HSE06+D3(BJ) run on near-interfacial O-DB (backed by 2 Hf, H added) in the amorphous HfO2/1L-MoS2 stack, 1.4 Å from interface 2 on the amorphous HfO2 side (remark: one site in one model; shallow levels aren't counted; a lower structure may be missing) finished: equilibrium defect charge for any Fermi-level position within the band gap of monolayer MoS2 = 0.00 e
harmonic transition-state theory on RPBE//rev-vdW-DF2 run on reaction Ru(EtCp)2* → Ru(cyclo[C(CHCH3)CHCHCHCH])(EtCp)* + H* on Al-terminated RuAl(100) precovered with 22.3 Ru per nm², supercell area of 1.61 nm² (remark: an adsorbate's ring lies on the surface, and has nearly left its metal; it may split as it lands; the search may have missed a lower arrangement of the layer; may be too fast, as any rise to the separated fragments isn't counted) finished: log10 of the rate constant of the forward reaction in s⁻¹ at 200 °C = 12.1, log10 of the rate constant of the forward reaction in s⁻¹ at 300 °C = 12.2, log10 of the rate constant of the forward reaction in s⁻¹ at 400 °C = 12.4
r2SCAN+rVV10 run on rutile TiO2 codoped with 1 Be_Ti and 1 W_Ti per 16 f.u., energetically preferred among sampled configurations, mechanically free, P1 structure (remark: not checked against measurements; the rutile cell is partly reconstructed; the rutile cell can't hold a distortion that may lower it) finished: O contribution to the valence band maximum = 0.97, relative contribution of Ti orbitals to the CB edge = 0.95, relative contribution of O orbitals to the CB edge = 0.05
DD-PBE0 on HSE06 geometries run on wurtzite AlN (space group P63mc), Ti on Al's site next to Zn on Al's site, charge +1, spin 1/2, about Cs symmetry, nucleus: Al with 4 N at 1.87 to 1.90 Å, 1.9 Å from the atom with the most spin, mean of 2 alike finished: ²⁷Al quadrupolar coupling constant = 4.80 MHz, Voronoi atomic spin population ρ = -0.003 electrons
TASK on r2SCAN geometries run on F-43m AlSb with [Te_Sb] = 1.1×10²¹ cm⁻³ (6.25% of Sb sites), periodic dopant array, charge state q = 0, cell fixed to the undoped r2SCAN+rVV10 lattice, no SOC (remark: not checked against measurements) finished: number of free electrons donated by each dopant atom = 1
r²SCAN run on metallic silver (space group Fm-3m, #225), Sb diffusion via vacancies, on the Ag sublattice, in a pair with one Ag vacancy finished: QTAIM (Bader) net atomic charge of Sb at the saddle point = 0.04 e, transition-state antimony magnetic moment = 0 μ_B, V_rel (saddle point) = 4.8 Å^3, minimum Sb-Ag distance at the transition state = 2.89 angstrom
r²SCAN run on 4H-carborundum (space group P63mc, #186), substitutional Ir impurity at the Si site, 4H polytype, charge +1, on the Si site with 4 C at 1.88 to 1.89 Å, atom: C with 3 Si at 1.90 Å and 1 Ir at 1.98 Å, 2.0 Å from the defect finished: QTAIM atomic charge of C in the ground state = -2.06 e, C Bader charge variation ΔQ with respect to the perfect lattice = 0.67 e
rev-vdW-DF2 run on bare β-Ga2O3(010), ordered monolayer of the carboxylic acid C9H18O2 (R-COOH → RCOO* + H*, R = octyl, H* on a surface anion), 1.46 molecules per nm², 1 per cell (remark: this kind of calculation missed its lab check; such changes were mostly too negative) finished: coating-induced vacuum level shift without band bending = -1.28 eV
r2SCAN+rVV10 run on pristine Ir(111), band of the bend of CH bonded to two C and Ir (mixed with the C-C stretch of CH bonded to two C and Ir; the 4th highest in wavenumber of 5 such; 4 modes per cell) at the reacting site after the step RuCp2 → Ru(C5H5)* + C5H5*, 1.0 nm² surface cell (remark: such values missed their lab check in r2SCAN+rVV10; the product may have lower forms) finished: ω_harm (intensity-weighted mean) = 937 1/cm, harmonic wavenumber with deuterium substituted for hydrogen = 748 1/cm
HSE06 on r2SCAN geometries run on hexagonal ZnO (P63mc) with Re substituting for 2.78% of the Zn atoms (1.2×10²¹ cm⁻³), periodic charge-neutral dopants, lattice of the undoped crystal from r2SCAN, site point group 1, no spin-orbit coupling (remark: not checked against measurements; another form is close in energy, and other methods may prefer it) finished: theoretical E − E_VBM of the second-lowest majority-spin impurity band in the gap, band average = 1.30 eV, theoretical minimum energy of the second-lowest majority-spin defect band within the gap, measured from the valence-band edge = 1.14 eV, theoretical upper band edge of the second-lowest majority-spin defect band in the gap, relative to the valence band top = 1.40 eV, filling of the second-lowest spin-majority impurity band within the gap = 100 %, fraction of the second-lowest majority-spin impurity band in the gap localized on Re = 59 %, projection of the second-lowest majority-spin in-gap impurity band onto the atoms adjacent to Re = 24 %
HSE06 on r2SCAN geometries run on a-In–Ga–Zn–O with cation ratio In:Ga:Zn = 2:1:3, metal with a share of the trapped electrons at interstitial H (charge -1; with two electrons trapped on metals) (remark: such values missed their lab check, which had only other elements; a learned potential made the glass; some sites may ionize in a larger cell; some sites aren't minima in HSE06; most sites include a lasting rearrangement of the glass; most sites are probably less stable than at charge +1) finished: unsigned ¹¹⁵In QCC (C_Q), avg. of the 7 sites with In–O CN of 5 = 335 MHz
PBEsol run on zinc blende ZnO doped with 16.7% Ca on the cation sites, fully relaxed Zn40Ca8O48 supercell, one special quasi-random structure (remark: not checked against measurements) finished: E − E_wz = 28.5 meV per formula unit
rev-vdW-DF2 run on monolayer WS2 on a polar monolayer of CuGaP2Se6, 2×2 on 1×1 cells, the polar layer strained to fit, as the polar layer's dipole switches from away from WS2 to toward it (remark: not checked against measurements; sensitive to the choice of valence shells) finished: ΔE/A = -1.58 meV/Å^2
r2SCAN+rVV10 on rescaled rev-vdW-DF2 geometries run on single Mg-for-Al substitution in the terminating Al plane of NiAl(100) (remark: the same calculation in rev-vdW-DF2 missed its lab check on pure metals) finished: seg. energy (ref. like site at depth 5.7 Å, negative favors this site) = -1.37 eV
r²SCAN run on alpha-aluminum(III) oxide (space group R-3c, #167), C-Ca pair (C_{Al}–Ca_{Al}), charge 0, atom: O with 1 C at 1.25 Å, 1 Al at 2.13 Å and 1 Ca at 2.14 Å, 1.3 Å from the defect finished: QTAIM atomic charge of O in the ground state = -1.34 e, O Bader charge variation ΔQ with respect to the perfect lattice = 0.33 e
TASK on r2SCAN geometries run on manganese-doped In2O3 (Ia-3) containing 9.5×10²⁰ cm⁻³ of substitutional Mn_In (3.12% of that sublattice), r2SCAN cell dimensions of the dopant-free crystal, periodic neutral dopants on 6-coordinate sites with O ligands, local point group 2, spin-orbit effects excluded (remark: not checked against measurements; another form is close in energy, and other methods may prefer it) finished: theoretical mean energy of the lowest majority-channel dopant-induced gap band relative to the valence-band maximum = 0.09 eV, theoretical bottom of the lowest majority-spin impurity band in the gap, above the valence band edge = 0.05 eV, theoretical majority-spin lowest impurity band in the gap, top above the valence band maximum = 0.15 eV, electron occupancy of the lowest spin-up (majority) impurity band in the gap = 100 %, PDOS weight on Mn of the lowest majority-spin in-gap impurity state = 23 %, fraction on the neighbours of Mn of the lowest majority-spin impurity band in the gap = 33 %